First-principles data

Calculations on Nb₄PbC₂ (space group #166) with HSE06 yield an electronic DOS in a window of about ±0.2 eV centered on the Fermi energy of 0.538 states/eV per atom.
Calculations on La₃Au₂Sn₄ (space group #12) with PBEsol yield an electronic DOS in a window of about ±0.2 eV centered on the Fermi energy of 0.517 states/eV per atom, an isotropic shear modulus μ (Hill approximation) of 33.25 GPa, a Young's modulus E in the Hill approximation of 85.73 GPa, a VRH Poisson's ratio of 0.289, a longitudinal acoustic velocity (polycrystalline average) of 3.568 km/s and a polycrystalline shear wave velocity of 1.943 km/s.